Simulation summary

Q: What does r2SCAN+D3(BJ) give for Hf₂Sn₂S₅Se₃ [No. 156]?
A: The hole effective mass (harmonic mean over directions) is 0.348 m_0.

Task: estimate the DFT (r2SCAN) result for Pb₄CdS₄Te [No. 87].
Answer: CBM effective mass 0.23 m_0

Task: estimate the SevenNet-0 (machine-learned potential) result for Ta₂CoIrSi₂ [No. 115].
Answer: volume 16.3 Å3/atom

Q: What does DFT (PBEsol) give for CsZn₄Sb₂As [No. 123]?
A: The C33 is 35.81 GPa, the C44 is 17.37 GPa, the Voigt-Reuss-Hill Poisson ratio ν_VRH is 0.312, the longitudinal sound speed in the polycrystalline material is 2.882 km s⁻¹, the polycrystalline shear wave velocity is 1.508 km s⁻¹ and the Debye temperature ΘD from the average sound velocity is 170.5 K.